{"formula": "[Sn(C₃H₄N₂)(OH)(H₂O)₂]⁺(aq)", "case": "seesaw, singlet, ligand bound by 1 ring N, protonated at ring N; ligand, in any protonation state: pyrazole", "xc": "B3LYP-D4/C-PCM with 12 explicit outer waters", "avg. d(Sn–N_ring) [Å]": 2.335, "average Sn–O distance to the hydroxo ligands [Å]": 2.108, "mean tin–oxygen distance for inner-sphere water ligands [Å]": 2.510, "number of hydrogen bonds donated to outer-sphere water molecules": 6, "number of H-bonds accepted from outer-shell waters": 3}